Calculated properties

## wurtzite polymorph of Zn0.67Mg0.33O with S substituting for 4.17 of every 100 anions, stress-free, one quasi-random Zn32Mg16O46S2 cell, single domain
DFT-PBEsol results
remark: the same calculation in r2SCAN+rVV10 missed its lab check
piezoelectric constant d33: 15.0 pm/V
piezoelectric constant d31: -6.9 pm/V
piezoelectric constant d15: -11.3 pm/V
piezoelectric constant d33,f of a clamped film (along c): 7.55 pm/V

## HfO2:Ti (Pca2₁, Ti on 6.25% of cation sites), (001) film at -2% biaxial strain, one quasi-random Hf30Ti2O64 cell, uniform polarization reversal with the polar and spacer layers swapping roles
DFT (r2SCAN) results
remark: not checked against measurements
switching barrier: 89.0 meV per formula unit
energy of the reversed state relative to the start, with the dopants left in place: 0.0 meV per formula unit
spontaneous polarization (half the charge switched along c): 59.4 μC/cm²

## m-zirconia, substitutional osmium impurity at the zirconium site (Os(Zr)), net spin 1 μB at charge -3 and 0 μB at charge -4, in a metastable form at charge -4
DD-r²SCAN results
remark: one charge is never the lowest (negative U); it has rearranged away from the named sites; such barriers missed their lab check, and real ones can be far lower
classical capture barrier from the configuration-coordinate curves (electron capture at charge -3): 0.06 eV
Marcus capture barrier (electron capture at charge -3): 0.06 eV

## surface reaction Al(CH3)3F(ads) + IrF5(ads) → Al(CH3)2F(ads) + Ir(CH3)F5(ads) on Al/Ir-terminated IrAl(110)
optB88-vdW//rev-vdW-DF2 results
remark: the same calculation in rev-vdW-DF2 missed its lab check; probably too high; only an estimate, as no saddle converged
activation barrier from the separately adsorbed reactants: 1.75 eV

## Sn-doped antipolar orthorhombic Pbca Hf0.5Zr0.5O2 with 6.25% of the cation sites occupied by Sn, stress-free, one quasi-random Hf15Zr15Sn2O64 cell
r²SCAN+rVV10 results
remark: not checked against measurements
shortest edge of the pseudocubic cell: 5.011 Å
middle edge of the pseudocubic cell: 5.065 Å
longest edge of the pseudocubic cell: 5.236 Å

## amorphous HfO2 with an OH coverage of 6.7 nm⁻², etch step *Hf + *OH + HF(g) → *Hf-F + H2O(g) (HF turning OH into H2O), 1.19 nm² cell
r²SCAN+rVV10 results
remark: not checked against measurements; one patch of a glass that a learned potential made
adsorption energy before reaction (negative if bound): -0.97 eV
reaction energy (from the separated reactants to the separated products, at the best site found): -0.75 eV

## dehydrated a-SiO2 (strained, exposed Si sites, 1.4 free OH nm⁻²), C atom (bonded to H, N and C) of intact adsorbed pyrrole, coverage 0.69 per nm²
r²SCAN on r²SCAN+rVV10 geometries results
remark: one small patch, and a learned potential made the glass; the surface is metastable, as it has a lower form; less sure, as electrons probably drifted into a level that the hole pulls down
Bader charge of C (with the core hole, counting its charge): -0.61 e
adsorbate's gain of Bader electrons with the core hole (which overstates the charge transfer): 0.18

## clean W(100) surface, one impact of a neutral 15 eV He atom, incident along the normal, on a line that passes 0.46 Å from W at the top and 1.80 Å from W 1.5 Å below the top, slab at 0 K, depths below the host's highest atom, negative above it
r²SCAN molecular dynamics results
remark: one trajectory, not a mean
gain in potential energy (at 14.8 fs): 1.17 eV
gain in potential energy (at 17.3 fs): 0.68 eV
gain in potential energy (at 19.9 fs): 0.38 eV
gain in potential energy (at 22.4 fs): 0.23 eV
gain in potential energy (at 27.4 fs): 0.17 eV
gain in potential energy (at 29.8 fs): 0.20 eV

## substitutional N at the O site in a-InGaZnO with In:Ga:Zn = 10:1:1, at an O site originally bonded to In at 2.07 Å, In at 2.10 Å, In at 2.16 Å
HSE06 (relaxed in HSE06) results
remark: a learned potential made the glass; not checked against measurements, and a related check on crystals missed; one site in one model
reaction energy of filling the O vacancy (negative if favourable) (from ½N2, charge 0 when empty and -1 when filled, Fermi level at the conduction band minimum): 1.56 eV

## cubic yttrium oxide (Ia-3, no. 206), substitutional fluorine impurity at the oxygen site (F(O)), charge -1
DFT (r2SCAN) results
Bader charge of O (one atom 3.2 Å from the defect's centre): -1.48 e
Bader charge of O (mean over 2 atoms 3.3 Å from the defect's centre): -1.48 e
Bader charge of Y (one atom 3.3 Å from the defect's centre, the lower in value of 2 sorts there): 1.38 e
Bader charge of Y (one atom 3.3 Å from the defect's centre, the higher in value of 2 sorts there): 2.23 e
Bader charge of O (one atom 3.8 Å from the defect's centre): -1.45 e
Bader charge of O (one atom 4.0 Å from the defect's centre): -1.48 e

## the gas-phase dissociative ionization e⁻ + CHF2CF2 → C2F4 + H⁺ + 2 e⁻, parent molecule: 1,1,2,2-tetrafluoroethyl radical
ωB97M-V//ωB97X-D3(BJ) results
remark: not checked against measurements
thermochemical threshold energy at 0 K: 15.53 eV

## amorphous Al2O3 with 7.2 OH per nm², isopropoxodimethylaluminium adsorbed on a full inhibitor layer of bis(dimethylamino)dimethylsilane (bound by SiMe2(NMe2)2 + H* → SiC4H12N* + C2H7N; 1.8 per nm²), 1.11 nm² cell, gas at 10 Pa
transition-state theory on optB88-vdW//r²SCAN+rVV10 results
remark: not checked against measurements; one patch of a glass that a learned potential made; the slab has a lower form; with estimated vibrations
log10 of the equilibrium fractional coverage by the intact molecule, ignoring reactions (250 °C): 0.0

## GaAs (F-43m) with Sn replacing 3.7% of the Ga atoms (8.1×10²⁰ cm⁻³), periodic array of neutral dopants, at the undoped r2SCAN lattice, no spin-orbit coupling
LAK on r²SCAN geometries results
remark: the same calculation in HSE06 missed its lab check; the sampled k-points may miss some valleys
rise of the absorption edge (undoped host with as many electrons in jellium): 0.651 eV
optical effective mass (undoped host with as many electrons in jellium): 0.217 m_e
unscreened plasma energy (undoped host with as many electrons in jellium): 2.27 eV

## gas-phase reaction TaCl5 + HF → TaFCl4 + HCl
PBE0-D3(BJ) results
magnitude of the transition state's imaginary frequency: 614 cm-1
F-H distance in the transition state (breaking bond): 1.202 Å
Ta-Cl distance in the transition state (breaking bond): 2.616 Å
Cl-H distance in the transition state (forming bond): 1.509 Å
Ta-F distance in the transition state (forming bond): 2.076 Å

## diamond cubic Si (Fd-3m), Ag on Si's site, net spin 1 μB at charge 0 and 2 μB at charge -1
HISS results
remark: the spin is unsure; this method missed its lab check
transition level above valence band (0/-1): 0.84 eV
transition level below conduction band (0/-1): 0.58 eV
measured: Si (Fd-3m): defect level above the valence band 0.34 eV (for Ag, 300 K, acceptor), defect level below the conduction band 0.593 eV (for Ag, acceptor)

## sinoite (disilicon dinitride oxide), substitutional chromium impurity at the silicon site (Cr(Si)), in its lowest form at each charge
DFT (r2SCAN) results
remark: not checked against measurements
transition level above valence band (0/-1): 2.99 eV
pressure coefficient of the transition level's height above the valence band (0/-1): 36 meV/GPa
pressure coefficient of the transition level's depth below the conduction band (0/-1): 30 meV/GPa